Calculated properties

r2SCAN+U+rVV10 gives Cu2V2O7 (P-1) a formation energy of -1.76 eV per atom.

DFT-r2SCAN predicts that Mg<sub>2</sub>CaAsP (Pnma, orthorhombic) has a formation energy of -0.99 eV per atom.

DFT-r2SCAN predicts that Al<sub>8</sub>ZnPt<sub>5</sub>Ni<sub>5</sub>Ti (I-4m2, tetragonal) has a formation energy of -0.81 eV per atom.

r2SCANh predicts that Sn<sub>15</sub>PbZn<sub>16</sub>As<sub>8</sub>P<sub>24</sub> (P1, triclinic) has a formation energy of -0.27 eV per atom.